First-principles data

Calculations on holes in fluorite-type SrCl2 (Fm-3m) with HSE06 + SOC yield a thermoelectric power (TEP) at 300 K with doping of 1e+18 per cubic centimetre of 666 μV/K, a thermoelectric power (TEP) at 300 K with doping of 1e+19 per cubic centimetre of 468 μV/K, a thermoelectric power (TEP) at 300 K with doping of 1e+20 per cubic centimetre of 274 μV/K and a thermoelectric power (TEP) at 300 K with doping of 1e+21 per cubic centimetre of 105 μV/K.

With HSE06 + SOC, we obtain for holes in half-Heusler YPdBi (F-43m) a thermoelectric power (TEP) at 300 K with doping of 1e+18 per cubic centimetre of 103 μV/K, a thermoelectric power (TEP) at 300 K with doping of 1e+19 per cubic centimetre of 160 μV/K and a thermoelectric power (TEP) at 300 K with doping of 1e+20 per cubic centimetre of 52 μV/K.

Calculations on free carriers (electrons) in alpha-Si₃N₄ with HSE06 + SOC yield a thermoelectric power (TEP) at 300 K with doping of 1e+18 per cubic centimetre of -520 μV/K, a thermoelectric power (TEP) at 300 K with doping of 1e+19 per cubic centimetre of -324 μV/K, a thermoelectric power (TEP) at 300 K with doping of 1e+20 per cubic centimetre of -145 μV/K and a thermoelectric power (TEP) at 300 K with doping of 1e+21 per cubic centimetre of -48 μV/K.

Calculations on electrons in BaNi2P4 (Immm) with HSE06 + SOC yield a thermoelectric power (TEP) at 300 K with doping of 1e+18 per cubic centimetre of 7 μV/K, a thermoelectric power (TEP) at 300 K with doping of 1e+19 per cubic centimetre of 7 μV/K, a thermoelectric power (TEP) at 300 K with doping of 1e+20 per cubic centimetre of 7 μV/K and a thermoelectric power (TEP) at 300 K with doping of 1e+21 per cubic centimetre of 6 μV/K.